{"formula": "IGZO", "sg": "R3m", "case": "Be substitutional on Ga, ordered model, q = +1", "xc": "HSE06 (partly with r2SCAN force constants) + T-matrix", "remark": "not checked against measurements; the defect's scattering is probably a little low; a charged defect's resonance can depend on the cell's size; the real, disordered material conducts heat much less well", "first (lowest) phonon-scattering resonance frequency, from phase shifts, whether sharp or broad [THz]": 2.2}
{"formula": "4H-carborundum", "case": "F interstitial, 4H polytype, charge state +1", "xc": "PBEsol (partly with r2SCAN force constants) + T-matrix", "remark": "not checked against measurements; the defect's scattering is probably a little low; a charged defect's resonance can depend on the cell's size; rough, as an atom is too loosely held to be harmonic", "first (lowest) phonon-scattering resonance frequency, from phase shifts, whether sharp or broad [THz]": 2.1}
{"formula": "beta-Si3N4", "sg": "P63/m", "case": "interstitial B, charge +1", "xc": "PBEsol (partly with r2SCAN force constants) + T-matrix", "remark": "not checked against measurements; the defect's scattering is probably a little low; a charged defect's resonance can depend on the cell's size; this method makes the pure crystal's conductivity far too high", "first (lowest) phonon-scattering resonance frequency, from phase shifts, whether sharp or broad [THz]": 4.3}
{"formula": "zinc-blende GeSi", "case": "Rh substitutional on Ge, ordered structure, neutral charge state with 1 unpaired electron", "xc": "HSE06 (partly with r2SCAN force constants) + T-matrix", "remark": "not checked against measurements; leaves out scattering by the defect's spin or reorientation; rough, as its electronic state depends on the k-points; the real, disordered material conducts heat much less well", "first (lowest) phonon-scattering resonance frequency, from phase shifts, whether sharp or broad [THz]": 1.2}
{"formula": "w-aluminium nitride", "case": "P substitutional on Al, net charge -2, off-centre P in the optimised geometry", "xc": "PBEsol (partly with r2SCAN force constants) + T-matrix", "remark": "not checked against measurements; the defect's scattering is probably a little low; a charged defect's resonance can depend on the cell's size", "first (lowest) phonon-scattering resonance frequency, from phase shifts, whether sharp or broad [THz]": 2.7}
{"formula": "wurtzite gallium mononitride", "case": "Ag substitutional on Ga, in the q = -2 charge state", "xc": "r2SCAN + T-matrix", "remark": "not checked against measurements; the defect's scattering is probably a little low; a charged defect's resonance can depend on the cell's size", "first (lowest) phonon-scattering resonance frequency, from phase shifts, whether sharp or broad [THz]": 2.1}